First-principles data

Calculations on magnesium metastannate [R-3] (R-3 order with 62% unlike pairs) with revPBE+D3 (remark: doubtful: it includes the strain energy of another functional's geometry) yield a configurational energy relative to the ordered R-3 structure containing 25% unlike pairs of 147.5 meV atom⁻¹.